DFT results

Q: What does r2SCAN give for the (11-20) face of Al2Ta3ZrC2 in P3m1 (7.8 Å thick)?
A: The work function is 3.46 eV.

Task: estimate the r2SCAN+SOC result for the (100) surface of LaRuSn3 in I4mm (9.5 Å film).
Answer: work function 4.19 eV

Task: estimate the MS-B86bl result for a (001) surface slab of CuSnBaSe3 (around 9 Å in thickness, indices relative to the ordered structure's axes, outermost Se exchanged for Te).
Answer: work function 4.72 eV

Q: What does PBEsol give for the (110) face of Au2Pd8Te in C2/m (7.8 Å thick)?
A: The work function is 4.95 eV.

Task: estimate the PBEsol result for the (100) face of ZrS in P4/nmm (16.1 Å thick).
Answer: work function 3.38 eV

Q: What does r2SCAN give for the (10-10) surface of Cd2HgO3 in R-3m (3.9 Å film)?
A: The work function is 5.01 eV.

Task: estimate the PBEsol result for the (10-10) face of Al3IrHf2 in P63/mmc (4.5 Å thick).
Answer: work function 3.81 eV

Q: What does r2SCAN give for the (101) surface of Sc4IrBi2 in I4/mcm (12.3 Å film)?
A: The work function is 3.64 eV.

Q: What does r2SCAN give for the (11-20) face of Ni4Pd2Pt in R3m (5.3 Å thick)?
A: The work function is 4.59 eV.

Task: estimate the SCAN+rVV10 result for the (110) face of AgAuZrHf in P4mm (4.9 Å thick).
Answer: work function 4.27 eV

Task: estimate the r2SCAN+SOC result for the (10-10) surface of TiPd7Cu4 in P-3m1 (7.4 Å film).
Answer: work function 4.94 eV

Task: estimate the r2SCAN result for Cl at the Te position (next to 1 Pt and 2 V) in a sheet of V2PtTe6 (site fraction 1/18) (remark: doubtful).
Answer: work function 5.12 eV

Task: estimate the PBEsol result for the (010) face of IrMgP in P21/c (7.7 Å thick).
Answer: work function 4.37 eV

Q: What does PBEsol give for the (010) face of Al2GaAg3 in Pmmn (17.5 Å thick)?
A: The work function is 4.10 eV.

Q: What does LDA give for the (11-20) face of NiFe2Mn in P3m1 (7.3 Å thick)?
A: The work function is 3.90 eV.

Task: estimate the r2SCAN result for the (10-10) face of Ag3Au2La3 in P-62m (19.3 Å thick).
Answer: work function 3.06 eV

Task: estimate the r2SCAN result for the (10-10) face of Pd2Co3Fe in P-3m1 (4.5 Å thick).
Answer: work function 4.68 eV

Q: What does PBEsol give for the (11-20) face of W3V4Ti2 in P-3m1 (8.7 Å thick)?
A: The work function is 4.75 eV.

Q: What does LDA give for the (111) face of L12-ordered Cu3Ag (6.4 Å thick)?
A: The work function is 5.12 eV.

Q: What does rev-vdW-DF2 give for the (11-20) face of AgCo2Ru in P3m1 (7.9 Å thick)?
A: The work function is 4.61 eV.

Q: What does r2SCAN give for the (0001) face of Bi6AuPd3Sb2 in R-3 (7.9 Å thick) (remark: doubtful: the cells may differ in a second way, such as a distortion that only some of them made, so their differences needn't come from the stated change)?
A: The work function is 4.11 eV.

Q: What does HSE06 give for the (11-20) surface of LaAg2Zn in R-3m (11.4 Å film)?
A: The work function is 3.53 eV.

Q: What does r2SCAN+D3(BJ)-ATM give for the (110) surface of MgLa2Al in P4/mmm (10.7 Å film) (remark: doubtful: the cells may differ in a second way, such as a distortion that only some of them made, so their differences needn't come from the stated change)?
A: The work function is 2.94 eV.

Task: estimate the r2SCAN result for the (110) surface of Rh3Ni in Pmmm (4.3 Å film) (remark: doubtful).
Answer: work function 5.10 eV

Task: estimate the r2SCAN result for the (001) face of Al3V2 in P4132 (10.0 Å thick).
Answer: work function 4.22 eV

Task: estimate the HSE06 result for the (11-20) face of NiPdCo2 in P-6m2 (6.4 Å thick) (remark: doubtful: the cells may be in different spin or electronic states, so their differences needn't come from the stated change).
Answer: work function 4.28 eV

Q: What does BEEF-vdW give for the (11-20) face of NiRuWSi3 in R3m (7.8 Å thick)?
A: The work function is 4.97 eV.

Task: estimate the LDA result for a (100) film of Ca3Mg2Al7 (about 14 Å thick (on the ordered crystal's own axes), with Ga for the outermost Al) (remark: doubtful: a label or description may not fit the structure that was computed).
Answer: work function 3.50 eV

Q: What does PBEsol give for the (001) face of Mo3W2Nb2 in C2/m (7.0 Å thick)?
A: The work function is 3.92 eV.

Task: estimate the HSE06 result for the (311) face of L12 GaFe3 (5.4 Å thick).
Answer: work function 4.11 eV

Q: What does r2SCAN+rVV10 give for a freestanding sheet of TaHfS2Se2 in Cm (2 monolayers) (remark: doubtful)?
A: The work function is 4.99 eV.

Q: What does PBEsol give for the (110) face of AgPtZrMg in F-43m (4.6 Å thick)?
A: The work function is 4.17 eV.